{"formula": "chlorinated monoclinic HfO2(-111), with 9.2 Cl per nm²", "case": "ligand transfer Cl* + BBr3 → Br* + BClBr2, which hands Br to a top Hf atom (originally bonded to 4 O and 3 Cl), 1.31 nm² cell", "xc": "r²SCAN+rVV10", "remark": "a far lower form of the product probably exists; includes the strain of a crowded layer", "new bromine–hafnium bond length in the product [Å]": 2.69}